First-principles data

[HISS] Ta₃B₂, (101) surface slab, approximately 9 Å thick, with V on the outermost Ta sites: computed VBM–CBM gap = 0.00 eV
[PET-OMat-S (machine-learned potential)] TiPt₂Al₄ (space group #166): mean atomic volume = 16.0 Å^3/atom
[DFT-PBEsol] Ti₂PdSi₂ (space group #12): electronic DOS in a window of about ±0.4 eV centered on the Fermi energy = 0.612 states/eV per atom
[HSE12] SnTaO₃ (100) surface (space group #5), t_film = 5.2 Å: VBM depth below vacuum = 5.98 eV
[DFT-r2SCAN] Co₅In₂Ni (space group #8): computed VBM–CBM gap = 0.00 eV
[PBE0] Zn2SnGeN4 (space group Pmn21): computed VBM–CBM gap = 2.63 eV
[r²SCAN+SOC] PtAg15 (space group P-6m2), neutral Ag vacancy (site 1 of 5), 32-atom cell: electronic DOS in a window of about ±0.4 eV centered on the Fermi energy = 0.283 states/eV per atom
[r²SCAN+SOC] SrMg₂YAu₄ (space group #166): electronic DOS in a window of about ±0.4 eV centered on the Fermi energy = 0.452 states/eV per atom